* diffusion of the pair of substitutional Cu and a vacancy on N sites along the Σ13 (510)[001] symmetric tilt grain boundary in rock-salt TiN: r²SCAN (remark: not checked against measurements) barrier height for diffusive migration along [001] 2.70 eV
* VN (vanadium mononitride) (No. 187), magnesium diffusion by exchange with a vacancy, on the V sublattice, in a pair with one V vacancy: optB86b-vdW on r2SCAN geometries (remark: not checked against measurements; a structure wasn't relaxed in its final electronic state; activation energies built on it missed their lab check) migration barrier within the (001) plane 2.62 eV, E<sub>m</sub> (3D), upper bound 3.07 eV, highest transition-state energy among the impurity hops, referenced to the ground-state impurity–vacancy complex 1.00 eV
* zinc-blende CdTe (F-43m), P migration by the vacancy mechanism, path: the lowest for long-range travel, on Te's site, paired with a vacancy of Te, charge +1: GGA-PBEsol (remark: not checked against measurements) barrier height for migration 1.64 eV, migration volume (positive if pressure raises the barrier) -26.9 Å3, rate of change of the diffusion barrier with equibiaxial tensile strain in the (001) plane, lowest value over orientations -35 meV/%, biaxial strain sensitivity of the activation energy for migration, (001) plane, tension positive, signed maximum over orientations 173 meV/%, smallest signed change in migration barrier per unit tensile strain over all orientations, uniaxial stress along [110] -21 meV/%, maximum strain derivative of the migration barrier over orientations, uniaxial stress along [110] (tensile strain positive) 92 meV/%
* MoC (P-6m2), Ga migration by the vacancy mechanism, on Mo's site, paired with a vacancy of Mo: r²SCAN (remark: not checked against measurements; activation energies built on it missed their lab check) migration barrier within the (001) plane 2.84 eV, E<sub>m</sub> (3D), upper bound 3.71 eV, highest transition-state energy among the impurity hops, referenced to the ground-state impurity–vacancy complex 1.01 eV
* diffusion of the pair of substitutional As and a vacancy on Si sites along the (211) twin boundary in C11b MoSi2: RPBE (remark: not checked against measurements) barrier height for diffusive migration along [1-20] 1.39 eV, barrier height for diffusive migration along [21-5] 1.39 eV, lowest activation energy for migration along the boundary minus that in the bulk 0.57 eV
* ZrSi<sub>2</sub> (zirconium disilicide) (No. 63), bismuth diffusion by exchange with a vacancy, replacing Si, paired with a vacancy on the Si sublattice, axis lengths c < a < b: optB86b-vdW on r2SCAN geometries (remark: not checked against measurements; activation energies built on it missed their lab check) energy barrier for migration parallel to [100] 0.97 eV, upper limit of the migration energy within the (010) plane 0.99 eV, E<sub>m</sub> (3D), upper bound 2.71 eV, highest transition-state energy among the impurity hops, referenced to the ground-state impurity–vacancy complex 0.37 eV
* Σ3 (112)[1-10] symmetric tilt grain-boundary diffusion of the substitutional Mg–vacancy pair, vacancy on Ru sites, in CsCl-type RuAl: RPBE (remark: not checked against measurements) barrier height for diffusive migration along [1-10] 2.43 eV, barrier height for diffusive migration along [11-1] 3.44 eV, lowest activation energy for migration along the boundary minus that in the bulk 0.24 eV, migration barrier in the easiest direction minus the bulk's, plus the segregation energy -0.67 eV
* Ti<sub>2</sub>AlN (No. 194), beryllium diffusion by exchange with a vacancy, substitutional on the Al site, paired with V_Al: r²SCAN (remark: not checked against measurements; activation energies built on it missed their lab check) migration barrier within the (001) plane 0.79 eV, highest transition-state energy among the impurity hops, referenced to the ground-state impurity–vacancy complex 0.76 eV
* ZrN (zirconium mononitride) (No. 225), chromium hopping between interstitial positions: optB86b-vdW on r2SCAN geometries (remark: not checked against measurements) migration energy for three-dimensional diffusion 0.62 eV, dissolution energy of Cr at the rate-limiting saddle point (reference: bulk chromium) 7.97 eV
* diffusion of the interstitial H along the coincidence interface of Al-terminated θ-CuAl2(001) with Ta-terminated WC-type TaN(0001), lattices matched 3:15 by surface cells, in-plane rotation 15°, TaN lattice strained to fit by 0.1% and -3.7%: GGA-PBEsol (remark: the same calculation in r2SCAN missed its lab check; an idealized interface) barrier height for diffusive migration along [010] 0.68 eV, barrier height for diffusive migration along [-100] 0.68 eV, lowest activation energy for migration along the boundary minus that in the bulk 0.67 eV, migration barrier in the easiest direction minus the bulk's, plus the segregation energy 0.19 eV
* WC (tungsten carbide) (No. 187), zirconium diffusion by exchange with a vacancy, substitutional on the W site, paired with V_W: PBEsol on r2SCAN geometries (remark: not checked against measurements; activation energies built on it missed their lab check) migration barrier within the (001) plane 3.98 eV, E<sub>m</sub> (3D), upper bound 3.98 eV, highest transition-state energy among the impurity hops, referenced to the ground-state impurity–vacancy complex 2.02 eV
* diffusion of the pair of substitutional F and a vacancy on N sites in bulk WC-type TaN: r²SCAN (remark: not checked against measurements) migration energy (E<sub>m</sub>) 3.91 eV
* NbSi<sub>2</sub> (niobium disilicide) (No. 180), rhenium diffusion by exchange with a vacancy, substitutional on the Nb site, paired with V_Nb: r²SCAN (remark: not checked against measurements; activation energies built on it missed their lab check) energy barrier for migration parallel to [001] 5.35 eV, E<sub>m</sub> (3D), upper bound 5.51 eV, highest transition-state energy among the impurity hops, referenced to the ground-state impurity–vacancy complex 5.35 eV
* Ti<sub>2</sub>AlC (No. 194), beryllium diffusion by exchange with a vacancy, substitutional on the Al site, paired with V_Al: r²SCAN (remark: not checked against measurements; activation energies built on it missed their lab check) migration barrier within the (001) plane 0.88 eV, highest transition-state energy among the impurity hops, referenced to the ground-state impurity–vacancy complex 0.60 eV
* Zr (zirconium) (No. 194), cadmium diffusion by exchange with a vacancy, substitutional on the Zr site, paired with V_Zr: r²SCAN (remark: not checked against measurements) migration barrier within the (001) plane 0.83 eV, E<sub>m</sub> (3D), upper bound 0.96 eV, highest transition-state energy among the impurity hops, referenced to the ground-state impurity–vacancy complex 0.83 eV, solute–vacancy binding energy (positive = attractive) 0.08 eV
* NiSi<sub>2</sub> (nickel disilicide) (No. 225), manganese hopping between interstitial positions: optB86b-vdW on r2SCAN geometries (remark: not checked against measurements) migration energy for three-dimensional diffusion 3.57 eV, dissolution energy of Mn at the rate-limiting saddle point (reference: bulk manganese) 3.76 eV
* AuAl<sub>2</sub> (purple gold) (No. 225), magnesium diffusion by exchange with a vacancy, substitutional on the Al site, paired with V_Al: optB86b-vdW on r2SCAN geometries (remark: not checked against measurements; activation energies built on it missed their lab check) migration energy for three-dimensional diffusion 0.98 eV, highest transition-state energy among the impurity hops, referenced to the ground-state impurity–vacancy complex 0.64 eV
* c-boron nitride, bromine hopping between interstitial positions, path: the lowest for long-range travel, charge +1: GGA-PBEsol (remark: not checked against measurements) barrier height for migration 5.27 eV, migration volume (positive if pressure raises the barrier) 0.5 Å3, rate of change of the diffusion barrier with equibiaxial tensile strain in the (001) plane, lowest value over orientations -163 meV/%, biaxial strain sensitivity of the activation energy for migration, (001) plane, tension positive, signed maximum over orientations 55 meV/%, smallest signed change in migration barrier per unit tensile strain over all orientations, uniaxial stress along [110] -159 meV/%, maximum strain derivative of the migration barrier over orientations, uniaxial stress along [110] (tensile strain positive) 192 meV/%
* Mo3Al (Pm-3n), Li migration by the vacancy mechanism, on Mo's site, paired with a vacancy of Mo: optB86b-vdW on r2SCAN geometries (remark: not checked against measurements; an upper bound; activation energies built on it missed their lab check) energy barrier for migration parallel to [010] 3.26 eV, E<sub>m</sub> (3D), upper bound 3.43 eV, highest transition-state energy among the impurity hops, referenced to the ground-state impurity–vacancy complex 1.70 eV
* Ir (iridium) (No. 225), scandium diffusion by exchange with a vacancy, substitutional on the Ir site, paired with V_Ir: optB86b-vdW on r2SCAN geometries (remark: not checked against measurements) migration energy for three-dimensional diffusion 2.44 eV, highest transition-state energy among the impurity hops, referenced to the ground-state impurity–vacancy complex 1.13 eV, solute–vacancy binding energy (positive = attractive) -0.04 eV
* Ag (elemental silver) (No. 225), rhodium diffusion by exchange with a vacancy, substitutional on the Ag site, paired with V_Ag: RPBE on r2SCAN geometries (remark: not checked against measurements) migration energy for three-dimensional diffusion 1.20 eV, highest transition-state energy among the impurity hops, referenced to the ground-state impurity–vacancy complex 1.20 eV, solute–vacancy binding energy (positive = attractive) -0.01 eV
* IrO<sub>2</sub> (iridium dioxide) (No. 136), chromium diffusion by exchange with a vacancy, substitutional on the Ir site, paired with V_Ir: optB86b-vdW on r2SCAN geometries (remark: not checked against measurements; activation energies built on it missed their lab check) migration energy for three-dimensional diffusion 4.22 eV, highest transition-state energy among the impurity hops, referenced to the ground-state impurity–vacancy complex 2.98 eV
* HfB<sub>2</sub> (hafnium diboride) (No. 191), niobium hopping between interstitial positions: RPBE on r2SCAN geometries (remark: not checked against measurements) migration barrier within the (001) plane 1.69 eV, migration energy for three-dimensional diffusion 1.95 eV, E<sub>int</sub> − E<sub>min</sub>, with E<sub>int</sub> for the true interstitial and E<sub>min</sub> for the lowest-energy form, on a host site 0.40 eV, diffusion barrier between interstitial sites, excluding paths that rest on a host atom's site 1.52 eV
* in-plane diffusion of the F interstitial within the (101) twin boundary in MnP-type NiSi: RPBE (remark: not checked against measurements; a path might leave an antisite behind; some host atoms leave their sites in the lowest form) barrier height for diffusive migration along [010] 1.35 eV, barrier height for diffusive migration along [-101] 1.40 eV, lowest activation energy for migration along the boundary minus that in the bulk 0.75 eV, migration barrier in the easiest direction minus the bulk's, plus the segregation energy -1.47 eV
* diffusion of the interstitial N along the coincidence interface of RuAl(110) with N-terminated TiN(111), matched at 13:21 surface cells, rotated by 11.3°, TiN strained by 1.7% and -1.2%: r²SCAN (remark: this method missed its lab check; an idealized interface) barrier height for diffusive migration along [001] 1.93 eV, barrier height for diffusive migration along [1-10] 1.93 eV, lowest activation energy for migration along the boundary minus that in the bulk -0.05 eV, migration barrier in the easiest direction minus the bulk's, plus the segregation energy -0.24 eV
* IrAl (No. 221), magnesium diffusion by exchange with a vacancy, substitutional on the Ir site, paired with V_Ir: PBEsol on r2SCAN geometries (remark: not checked against measurements; an upper bound; activation energies built on it missed their lab check) migration energy for three-dimensional diffusion 4.88 eV, highest transition-state energy among the impurity hops, referenced to the ground-state impurity–vacancy complex 1.49 eV
* TiC (titanium monocarbide) (No. 225), niobium hopping between interstitial positions: r²SCAN (remark: not checked against measurements) migration energy for three-dimensional diffusion 2.90 eV, dissolution energy of Nb at the rate-limiting saddle point (reference: bulk niobium) 10.76 eV, E<sub>int</sub> − E<sub>min</sub>, with E<sub>int</sub> for the true interstitial and E<sub>min</sub> for the lowest-energy form, on a host site 1.88 eV, diffusion barrier between interstitial sites, excluding paths that rest on a host atom's site 1.02 eV
* diffusion of the pair of substitutional Ni and a vacancy on Si sites in bulk C54 TiSi2: GGA-PBEsol (remark: not checked against measurements) migration energy (E<sub>m</sub>) 0.80 eV
* diffusion of the interstitial C along the coincidence interface of tetragonal MoSi2(110) with bcc Ta(110), surface cell ratio 3:7, misorientation 24.7°, Ta strain ε1 = 1.4%, ε2 = -3.1%: GGA-PBEsol (remark: the same calculation in r2SCAN missed its lab check; an idealized interface; the defect probably lies lower away from the interface) barrier height for diffusive migration along [-111] 1.43 eV, migration energy barrier for the in-plane direction perpendicular to [-111] 1.43 eV, lowest activation energy for migration along the boundary minus that in the bulk 1.03 eV, migration barrier in the easiest direction minus the bulk's, plus the segregation energy -3.66 eV
* theta-aluminum oxide, platinum hopping between interstitial positions, path: the lowest for long-range travel along one line, charge 0: GGA-PBEsol (remark: not checked against measurements) barrier height for migration 0.96 eV, migration volume (positive if pressure raises the barrier) 2.0 Å3, rate of change of the diffusion barrier with equibiaxial tensile strain in the (001) plane -34 meV/%, strain coefficient of the migration energy under uniaxial tension along [100] -15 meV/%
* Hf (hafnium) (No. 194), tantalum diffusion by exchange with a vacancy, substitutional on the Hf site, paired with V_Hf: RPBE on r2SCAN geometries (remark: not checked against measurements) migration barrier within the (001) plane 1.01 eV, E<sub>m</sub> (3D), upper bound 1.11 eV, highest transition-state energy among the impurity hops, referenced to the ground-state impurity–vacancy complex 1.01 eV, solute–vacancy binding energy (positive = attractive) 0.07 eV
* TiSi (titanium monosilicide) (No. 62), potassium diffusion by exchange with a vacancy, replacing silicon, paired with a silicon vacancy, with b < c < a: r²SCAN (remark: not checked against measurements; an upper bound; activation energies built on it missed their lab check) energy barrier for migration parallel to [010] 2.38 eV, upper limit of the migration energy within the (100) plane 4.39 eV, E<sub>m</sub> (3D), upper bound 4.59 eV, highest transition-state energy among the impurity hops, referenced to the ground-state impurity–vacancy complex 2.26 eV